DFT results

With ωB97M-V with measured sublimation enthalpies, we obtain for the reaction MoO2Cl2(g) + 2/9 (CH3)3CNH2(g) → Mo(s) + 8/9 CO2(g) + 1/9 N2(g) + 2 HCl(g) + 2/9 H2O(g) (remark: this method missed its lab check) an enthalpy change of the reaction at 298 K of -0.01 eV.